Simulation summary

CoAgCu3 (Imm2) | PET-OMat-S (machine-learned potential) | formation energy 0.2 eV per atom
HfSnO4, film with its surfaces parallel to the (010) planes, ~10 Å slab cut parallel to {110} of the tetragonal parent structure, with S occupying the outermost O sites | DFT-PBEsol | theoretical band gap 0.0 eV